1. Ba<sub>2</sub>Hf<sub>3</sub>O<sub>8</sub> [C2/m, No. 12], Nb replacing Hf (Nb<sub>Hf</sub>), Wyckoff position 4h (0, 0.26, 0.5): DD-RSH-CAM transition level above valence band (+1/0) 4.58 eV, transition level below conduction band (+1/0) 2.68 eV, transition level above valence band (0/-1) 5.60 eV, transition level below conduction band (0/-1) 1.66 eV, transition level above valence band (-1/-2) 6.50 eV, transition level below conduction band (-1/-2) 0.77 eV